{"compound": "Al2O3", "system": "O recoil, corundum structure, bonded to 4 Al, 190-atom cell at 0 K, kicked along [0.96 -1 0.04 0.74], 29° from pointing at a bonded neighbour, on a line that passes 0.8 Å from the O atom 2.6 Å ahead", "method": "r2SCAN molecular dynamics", "remark": "this method missed its lab check in oxides; from the kinematics of one head-on collision with a free atom", "minimum incident Xe ion energy to transfer the threshold displacement energy (any surviving defect) [eV]": 116, "knock-on threshold Eth (incident electron energy, any stable defect) [keV]": 260}
{"compound": "Si", "space_group": "Fd-3m, #227", "system": "Si recoil, bonded to 4 Si, 144-atom cell at 0 K, kicked about 3° off [-1-1-1], 69° from pointing at a bonded neighbour, on a line that passes 2.0 Å from the Si atom 4.0 Å ahead", "method": "r2SCAN molecular dynamics", "remark": "not checked against measurements; may be too low, as the damage wasn't relaxed; from the kinematics of one head-on collision with a free atom", "minimum incident Xe ion energy to transfer the threshold displacement energy (any surviving defect) [eV]": 17.9, "knock-on threshold Eth (incident electron energy, any stable defect) [keV]": 119}